Calculated properties

gas-phase dissociative ionization e⁻ + TeCl(NMe2) → TeCl + NMe2⁺ (rearranged) + 2 e⁻ by CCSD(T)//ωB97X-D3(BJ) (remark: not checked against measurements) -> thermochemical reaction threshold ΔE(0 K) 7.77 eV
the gas-phase dissociative ionization e⁻ + TiCl4(thf) → TiCl3(thf) + Cl⁺ + 2 e⁻, thf: tetrahydrofuran by B2GP-PLYP-D3(BJ)//ωB97X-D3(BJ) (remark: not checked against measurements) -> thermochemical reaction threshold ΔE(0 K) 16.14 eV
the gas-phase dissociative electron attachment e⁻ + GeCl2(OiPr) → GeCl(OiPr) + Cl⁻ by CCSD(T)//ωB97X-D3(BJ) (remark: not checked against measurements) -> thermochemical reaction threshold ΔE(0 K) -1.73 eV
gas-phase dissociative electron attachment e⁻ + ScCp2H → ScCp2 + H⁻ by ωB97M-V//ωB97X-D3(BJ) (remark: not checked against measurements) -> thermochemical reaction threshold ΔE(0 K) 2.09 eV
gas-phase dissociative electron attachment e⁻ + CoCp(PF3) → CoCp + PF3⁻ by r²SCAN-D4//ωB97X-D3(BJ) (remark: not checked against measurements) -> thermochemical reaction threshold ΔE(0 K) 2.48 eV
gas-phase dissociative ionization e⁻ + CoCp(CO)(SMe2) → CoCp(CO) + Me2S⁺ + 2 e⁻ by r²SCAN-D4//ωB97X-D3(BJ) (remark: not checked against measurements; the double hybrid and the other functionals disagree; a ground state's spin is unsure) -> thermochemical reaction threshold ΔE(0 K) 9.50 eV
the gas-phase dissociative ionization e⁻ + Co(CF3)(CO)4 → Co(CF3)(CO)3⁺ + CO + 2 e⁻ by B2GP-PLYP-D3(BJ)//ωB97X-D3(BJ) (remark: not checked against measurements; the double hybrid and the other functionals disagree) -> thermochemical reaction threshold ΔE(0 K) 10.71 eV
gas-phase loss of neutral pyridine from YCl₃(py) on electron-impact ionization, giving YCl₃⁺ and 2 outgoing electrons, py: pyridine by r²SCAN-D4//ωB97X-D3(BJ) (remark: not checked against measurements) -> thermochemical reaction threshold ΔE(0 K) 11.94 eV
the gas-phase dissociative electron attachment e⁻ + VCl3(OSiMe3) → VCl2(OSiMe3) + Cl⁻ by r²SCAN-D4//ωB97X-D3(BJ) (remark: not checked against measurements) -> thermochemical reaction threshold ΔE(0 K) -0.01 eV
the gas-phase dissociative ionization e⁻ + V(NtBu)I3 → V(NtBu)I2⁺ + I + 2 e⁻ by PBE0-D3(BJ)//ωB97X-D3(BJ) (remark: not checked against measurements; includes a large, rough spin-orbit shift) -> thermochemical reaction threshold ΔE(0 K) 10.33 eV
the gas-phase dissociative ionization e⁻ + Mo(CO)5(NMe3) → Mo(CO)4(NMe3) + CO⁺ + 2 e⁻ by PBE0-D3(BJ)//ωB97X-D3(BJ) (remark: not checked against measurements) -> thermochemical reaction threshold ΔE(0 K) 15.55 eV
gas-phase dissociative electron attachment e⁻ + MoO2Cl(NMe2) → MoO2(NMe2)⁻ + Cl by CCSD(T)//ωB97X-D3(BJ) (remark: not checked against measurements; some of this molecule's thresholds have a large triples correction) -> thermochemical reaction threshold ΔE(0 K) 2.75 eV
dissociative attachment of an electron to the isolated 1:1 tetrahydrofuran adduct of Co(CO)(NO) to give the Co(CO)(NO)⁻ anion and free THF, thf: tetrahydrofuran by ωB97M-V//ωB97X-D3(BJ) (remark: not checked against measurements; spin-contaminated) -> thermochemical reaction threshold ΔE(0 K) -0.48 eV
gas-phase dissociative ionization e⁻ + Hf(allyl)(NMe2)3 → Hf(NMe2)3⁺ + allyl + 2 e⁻ by ωB97M-V//ωB97X-D3(BJ) (remark: not checked against measurements) -> thermochemical reaction threshold ΔE(0 K) 8.30 eV
gas-phase dissociative ionization e⁻ + Hf(OMe)4(PMe3) → Hf(OMe)3(PMe3) + OCH3⁺ (rearranged) + 2 e⁻ by r²SCAN-D4//ωB97X-D3(BJ) (remark: not checked against measurements) -> thermochemical reaction threshold ΔE(0 K) 12.21 eV
gas-phase dissociative electron attachment e⁻ + NbF5(NHMe2) → NbF4(NHMe2)⁻ + F by r²SCAN-D4//ωB97X-D3(BJ) (remark: not checked against measurements; a ground state's spin is unsure) -> thermochemical reaction threshold ΔE(0 K) 5.27 eV
the gas-phase dissociative electron attachment e⁻ + PH(NEtMe)2 → P(NEtMe)2 + H⁻ by CCSD(T)//ωB97X-D3(BJ) (remark: not checked against measurements) -> thermochemical reaction threshold ΔE(0 K) 2.54 eV
the gas-phase dissociative ionization e⁻ + RhCp(CO)(thf) → RhCp(thf)⁺ + CO + 2 e⁻, thf: tetrahydrofuran by B2GP-PLYP-D3(BJ)//ωB97X-D3(BJ) (remark: not checked against measurements) -> thermochemical reaction threshold ΔE(0 K) 7.91 eV
the gas-phase ion-pair formation e⁻ + Te(NH2)(NHtBu) → Te(NH2)⁻ + NHtBu⁺ (rearranged) + e⁻ by ωB97M-V//ωB97X-D3(BJ) (remark: not checked against measurements) -> thermochemical reaction threshold ΔE(0 K) 5.49 eV
the gas-phase ion-pair formation e⁻ + CrO2(OH)(OiPr) → CrO2(OH)⁻ + OiPr⁺ (rearranged) + e⁻ by r²SCAN-D4//ωB97X-D3(BJ) (remark: not checked against measurements; the double hybrid and the other functionals disagree) -> thermochemical reaction threshold ΔE(0 K) 6.86 eV
gas-phase electron-impact dipolar dissociation of NbCl₅(C5H5N) to NbCl₄(C5H5N)⁺ + Cl⁻ + e⁻, py: pyridine by PBE0-D3(BJ)//ωB97X-D3(BJ) (remark: not checked against measurements) -> thermochemical reaction threshold ΔE(0 K) 6.45 eV
gas-phase dissociative electron attachment e⁻ + P(NEt2)2(OH) → P(NEt2)(OH) + NEt2⁻ by B2GP-PLYP-D3(BJ)//ωB97X-D3(BJ) (remark: not checked against measurements) -> thermochemical reaction threshold ΔE(0 K) 2.33 eV
the gas-phase dissociative ionization e⁻ + Cr(CO)4(NMe3) → Cr(CO)3(NMe3) + CO⁺ + 2 e⁻ by B2GP-PLYP-D3(BJ)//ωB97X-D3(BJ) (remark: not checked against measurements) -> thermochemical reaction threshold ΔE(0 K) 15.59 eV
gas-phase dissociative ionization e⁻ + CrO2(OH)(OtBu) → CrO(OH)(OtBu) + O⁺ + 2 e⁻ by B2GP-PLYP-D3(BJ)//ωB97X-D3(BJ) (remark: not checked against measurements; the double hybrid and the other functionals disagree; spin-contaminated) -> thermochemical reaction threshold ΔE(0 K) 19.83 eV
the gas-phase dissociative ionization e⁻ + TeMe(NHtBu) → TeMe⁺ + NHtBu + 2 e⁻ by r²SCAN-D4//ωB97X-D3(BJ) (remark: not checked against measurements) -> thermochemical reaction threshold ΔE(0 K) 10.15 eV
gas-phase dissociative ionization e⁻ + BMe2(OPh) → BMe(OPh) + CH3⁺ + 2 e⁻ by B2GP-PLYP-D3(BJ)//ωB97X-D3(BJ) (remark: not checked against measurements) -> thermochemical reaction threshold ΔE(0 K) 14.13 eV
gas-phase dissociative ionization e⁻ + Ta(NtBu)(NMe2)2 → Ta(NtBu)(NMe2) + NMe2⁺ (rearranged) + 2 e⁻ by B2GP-PLYP-D3(BJ)//ωB97X-D3(BJ) (remark: not checked against measurements) -> thermochemical reaction threshold ΔE(0 K) 9.69 eV
gas-phase dissociative electron attachment e⁻ + TaO(OH)(OtBu)2 → Ta(OH)(OtBu)2⁻ + O by r²SCAN-D4//ωB97X-D3(BJ) (remark: not checked against measurements) -> thermochemical reaction threshold ΔE(0 K) 8.42 eV
ionizing electron–NbCl₄(NCO) collision producing NbCl₄ + NCO⁺ + 2e in the gas phase by CCSD(T)//ωB97X-D3(BJ) (remark: not checked against measurements; some of this molecule's thresholds have a large triples correction) -> thermochemical reaction threshold ΔE(0 K) 14.90 eV
gas-phase dissociative ionization e⁻ + SiCl(NMe2)2 → Si(NMe2)2 + Cl⁺ + 2 e⁻ by CCSD(T)//ωB97X-D3(BJ) (remark: not checked against measurements) -> thermochemical reaction threshold ΔE(0 K) 15.73 eV
the gas-phase dissociative ionization e⁻ + HfCl3(hmds) → HfCl3 + hmds⁺ (rearranged) + 2 e⁻, hmds: bis(trimethylsilyl)amido by ωB97M-V//ωB97X-D3(BJ) (remark: not checked against measurements) -> thermochemical reaction threshold ΔE(0 K) 10.62 eV
gas-phase dissociative ionization e⁻ + ZrH(iPr)3 → ZrH(iPr)2⁺ (rearranged) + iPr + 2 e⁻ by ωB97M-V//ωB97X-D3(BJ) (remark: not checked against measurements) -> thermochemical reaction threshold ΔE(0 K) 7.95 eV